Computed values

Calculations on the reaction O-H* + O-Cu(dmap)* → (O)2Cu* + Hdmap (later ligand exchange; following O-H* + Cu(dmap)2 → O-Cu(dmap)* + Hdmap; the grafted Cu is bonded to one O of the surface; dmap = 1-dimethylamino-2-propoxo) on a-SiO₂ surface, OH coverage 4.1 nm⁻² (1.45 nm² surface cell) with HSE06-D3(BJ)//r2SCAN+rVV10 (remark: r2SCAN+rVV10 missed its lab check on barriers; may be largely strain; one patch of a glass that a learned potential made) yield an activation barrier (from the start of the path) of 0.20 eV, a reverse barrier (from the adsorbed products) of 0.41 eV and an overall barrier (largest rise from any state to a later one, desorption included) of 2.88 eV.
Calculations on the etch step (*Ge)2(*GeCl)GeCl + HF(g) → (*Ge)2GeClF + *GeHCl (HF breaking the Ge-Ge dimer bond) on Cl-Ge(100) surface (2×1, 1 Cl on each dimer atom) (1.28 nm² surface cell) with RPBE//r2SCAN+rVV10 (remark: r2SCAN+rVV10 missed its lab check on barriers) yield an activation barrier (from the adsorbed state) of 1.55 eV.
With RPBE//r2SCAN+rVV10, we obtain for the reaction O-H* + Si2Cl6 → O-Si(SiCl3)Cl2* + HCl (first ligand exchange; SiCl3 = trichlorosilyl) on Si(100)-(2×1) fully terminated by H–Si–Si–OH dimers, all oriented the same way along the row (1.18 nm² supercell) (remark: r2SCAN+rVV10 missed its lab check on barriers; a higher saddle may lie on the way; a lower path may exist) an activation barrier (from the adsorbed state) of 0.61 eV, a transition-state energy (relative to the separated reactants) of 1.25 eV, a reverse barrier (from the adsorbed products) of 0.61 eV and an overall barrier (largest rise from any state to a later one, desorption included) of 1.25 eV.
With rev-vdW-DF2//r2SCAN+rVV10, we obtain for the reaction N-SiH2Cl* + N → N-SiHCl* + NH (hydrogen abstraction by a radical; following N-H* + SiH2Cl2 → N-SiH2Cl* + HCl; the grafted Si is bonded to one NH of the surface) on NH₂/NH-terminated β-Si₃N₄(0001) (6.0 and 6.0 nm⁻², respectively) (1.50 nm² supercell) (remark: not checked against measurements) an activation barrier (from the adsorbed state) of 0.28 eV, a transition-state energy (relative to the separated reactants) of 0.15 eV, a reverse barrier (from the adsorbed products) of 0.18 eV and an overall barrier (largest rise from any state to a later one, desorption included) of 0.34 eV.